Computed values

amorphous InGaZnO4 (cooled at 270 K/ps), In atom (bonded to 5 O; 3.92 Å from the defect) at an O vacancy (charge 0; the missing O was bonded to 1 In and 2 Ga; nearest metals Ga at 1.7 Å, In at 2.0 Å, Ga at 2.1 Å, Ga at 3.0 Å and Zn at 3.3 Å)
functional: HSE06 on r2SCAN geometries
remark: such values missed their lab check, which had only other elements; a learned potential made the glass; the sign means little, as η is near 1
¹¹⁵In quadrupolar coupling constant C_Q: -108 MHz

amorphous In-Ga-Zn oxide (In:Ga:Zn = 2:2:1), In atom (bonded to 6 O; 3.89 Å from the defect) at interstitial H (charge -1; as a hydroxyl; nearest metals Zn at 2.5 Å, Ga at 2.5 Å, In at 2.7 Å, Ga at 2.8 Å and Ga at 2.8 Å)
functional: HSE06 on r2SCAN geometries
remark: such values missed their lab check, which had only other elements; a learned potential made the glass; metals trap two of the electrons, and in HSE06 such forms are almost never as stable as charge +1
¹¹⁵In quadrupolar coupling constant C_Q: 158 MHz

amorphous In-Ga-Zn-O (In:Ga:Zn = 4:2:3), In atom (neighbours O at 2.07, 2.11, 2.12 and 2.13 Å; H at 1.89 Å; nearest metal In at 3.25 Å; 1.89 Å from the defect) at an O vacancy holding one H (charge +1; as H on metal; the missing O was bonded to 3 In and 1 Zn; nearest metals In at 2.1 Å, In at 2.3 Å, Zn at 2.4 Å, In at 2.7 Å and Zn at 3.1 Å)
functional: LAK on r2SCAN geometries
remark: such values missed their lab check, which had only other elements; a learned potential made the glass
¹¹⁵In quadrupolar coupling constant C_Q: -216 MHz
asymmetry η_Q of the quadrupole coupling tensor: 0.88

amorphous In-Ga-Zn-O (In:Ga:Zn = 5:1:3), In atom (bonded to 6 O at 2.06 to 2.37 Å), no defects, quench #3
functional: r2SCAN meta-GGA
remark: such values missed their lab check, which had only other elements; a learned potential made the glass
¹¹⁵In quadrupolar coupling constant C_Q: 241 MHz
asymmetry η_Q of the quadrupole coupling tensor: 0.57